Calculated properties

- Li6BiTe2 (space group P-3m1): Meep, on r²SCAN+D4 wire-grid extinction ratio at 248 nm 45.9 dB, wire-grid transmittance at 248 nm 38 %
- SnTa2O6 (space group Cm): HSEsol formation energy -2.6 eV per atom
- LaZnSbO (space group P4/nmm): r²SCAN+rVV10 density 6.73 g/cm³, energy above competing phases -74 meV/atom, cohesive energy 4.84 eV/atom
- Zr3TiTa16N24 (space group C2/m): r²SCAN magnetic moment 0.0 μB per atom